Simulation summary

Formula	Symmetry	System	Theory	Remark	Work function [eV]
tetragonal Zr-Ti-Zn compound Zr5TiZn4	P4/mmm, tetragonal	(110) surface, 9.2 Å film	DFT-HSE06	-	4.12
Pd4Au3Sn2	C2/m	(001) surface, 8.4 Å film	optPBE-vdW	-	5.13
tetragonal Ca-Mg-Au compound Ca2MgAu	P4/mmm, tetragonal	(110) surface, 5.1 Å film	sX-LDA	doubtful	2.87
tetragonal Sc-Ru-Au compound Sc5Ru4Au	P4/mmm, tetragonal	(110) surface, 6.8 Å film	DFT-HSE06	-	4.09
orthorhombic scandium gallium aluminum nitride (Sc2Ga3AlN6)	Cmmm, orthorhombic	(010) surface, 6.4 Å film	DFT-PBEsol	-	3.75
tetragonal Nb-Au-Al compound NbAuAl	I4mm, tetragonal	(100) surface, 8.9 Å film	DFT (LDA)	-	4.19
orthorhombic lanthanum iron germanide (La2FeGe4)	Amm2, orthorhombic	(110) surface, 7.6 Å film	DFT-r2SCAN	doubtful	3.42
NaGaSi	P63/mmc	(11-20) surface, 6.1 Å film	DFT-PBEsol	doubtful	4.16
MnFe2Ni	I4/mmm	(100) surface, 3.5 Å film	HISS	-	3.64
Sc-In-Al compound Sc4InAl	-	(11-20) slab, about 7 Å thick	DFT-r2SCAN	-	3.90
BaPd2Ge	P63/mmc	(11-20) surface, 10.9 Å film	DFT-PBEsol	-	3.33
Cr2AlB2	Cmmm	(100) surface, 7.3 Å film	DFT-PBEsol	-	4.28
monoclinic Sr-Au-In compound Sr2AuIn3	Cm, monoclinic	(010) surface, 9.7 Å film	DFT-PBEsol	-	3.67
monoclinic Ca-Ni-Sn compound Ca3Ni2Sn4	C2/m, monoclinic	(010) surface, 6.8 Å film	DFT-r2SCAN	-	3.75
Rh6CuAl5	Cmmm	(010) surface, 12.6 Å film	DFT-HSE06	-	4.78
titanium nickel tin sulfide (TiNiSnS3)	-	point defect Bi_Sn in a sheet, 1 in 6	optB86b-vdW	doubtful	4.54